{"compound": "tetragonal ZrTiC₂", "space_group": "#123", "system": "neutral Zr-on-Ti antisite, periodic cell with 32 atoms", "method": "DFT (LDA)", "average DOS within approximately ±0.4 eV of the Fermi level [states/eV per atom]": 0.165}
{"compound": "orthorhombic NbTi₃Si₄", "space_group": "#47", "system": "neutral Si-on-Ti antisite (site 1 of 3), periodic cell with 32 atoms", "method": "DFT (PBE)", "average DOS within approximately ±0.4 eV of the Fermi level [states/eV per atom]": 0.564}
{"compound": "trigonal MnFeNi", "space_group": "#156", "method": "BLYP", "average DOS within approximately ±0.4 eV of the Fermi level [states/eV per atom]": 1.575}
{"compound": "trigonal Zr₃CN₂", "space_group": "#164", "system": "substitutional Ta impurity at the Zr site (next to 3 C and 3 N), site fraction 1/12", "method": "DFT (PBEsol)", "average DOS within approximately ±0.4 eV of the Fermi level [states/eV per atom]": 0.315}
{"compound": "trigonal Hf₂TaC₃", "space_group": "#164", "method": "DFT (PBEsol)", "average DOS within approximately ±0.4 eV of the Fermi level [states/eV per atom]": 0.229}
{"compound": "tetragonal TaRuN", "space_group": "#129", "system": "substitutional C impurity at the N site, site fraction 1/8", "method": "DFT (PBE)", "average DOS within approximately ±0.4 eV of the Fermi level [states/eV per atom]": 0.649}
{"compound": "tetragonal MnAuIn₄", "space_group": "#97", "method": "DFT (PBEsol)", "average DOS within approximately ±0.4 eV of the Fermi level [states/eV per atom]": 0.607, "electron spin polarization in an energy window around EF [%]": -29.41, "largest single-site spin moment (m_max) [μB]": 3.266}
{"compound": "hexagonal KCo₂In₉", "space_group": "#191", "method": "DFT (r2SCAN)", "average DOS within approximately ±0.4 eV of the Fermi level [states/eV per atom]": 0.291}
{"compound": "ZrSi2", "space_group": "Cmcm", "method": "DFT (LDA)", "average DOS within approximately ±0.4 eV of the Fermi level [states/eV per atom]": 0.261}
{"compound": "CaCu5-type lanthanum pentanickel", "method": "DFT (r2SCAN)", "average DOS within approximately ±0.4 eV of the Fermi level [states/eV per atom]": 0.830, "electron spin polarization in an energy window around EF [%]": -53.89, "largest single-site spin moment (m_max) [μB]": 0.502}
{"compound": "O3-NaTiO₂", "system": "neutral Na-on-Ti antisite, periodic cell with 28 atoms", "method": "DFT (r2SCAN)", "average DOS within approximately ±0.4 eV of the Fermi level [states/eV per atom]": 0.216, "electron spin polarization in an energy window around EF [%]": 73.97, "total spin moment ms of the cell [μB]": 4.022, "largest single-site spin moment (m_max) [μB]": 0.599}
{"compound": "TaNb3AsP3", "space_group": "Pmm2", "system": "S substituting for P (next to 6 Nb), 16.7% S", "method": "DFT (PBEsol)", "remark": "doubtful: the average over energy may be far from the value at the Fermi level itself, and can even change the other way", "average DOS within approximately ±0.4 eV of the Fermi level [states/eV per atom]": 0.290}
{"compound": "L12 AuCu3", "space_group": "Pm-3m", "method": "DFT (LDA)", "average DOS within approximately ±0.4 eV of the Fermi level [states/eV per atom]": 0.293}
{"compound": "ZnTiIr2", "space_group": "Fm-3m", "system": "W substituting for Ti, 7.69% W", "method": "DFT (PBE)", "remark": "doubtful", "average DOS within approximately ±0.4 eV of the Fermi level [states/eV per atom]": 0.290}
{"compound": "HfTiMo2Si4", "space_group": "Pm", "system": "neutral Hf-on-Ti antisite, 32-atom cell", "method": "vdW-DF-cx", "remark": "doubtful: the cells may differ in a second way, such as a distortion that only some of them made, so their differences needn't come from the stated change", "average DOS within approximately ±0.4 eV of the Fermi level [states/eV per atom]": 0.563}
{"compound": "tetragonal Hf₂TiC₃", "space_group": "#139", "method": "DFT (r2SCAN)", "average DOS within approximately ±0.4 eV of the Fermi level [states/eV per atom]": 0.130}